Computed values

Compound	Symmetry	System	Theory	Remark	Initial-state Hf 4f binding-energy shift from the perfect crystal (one atom 6.0 Å from the defect's centre) [eV]
monoclinic hafnium(IV) oxide	P21/c, No. 14	interstitial N atom next to a S atom occupying an O lattice site, charge -3, on the O site with 3 Hf at 2.04 to 2.14 Å	DFT-r2SCAN	such values missed their lab check, which had only other elements; the frozen core may make Hf's shifts 10 to 20% too large	-0.63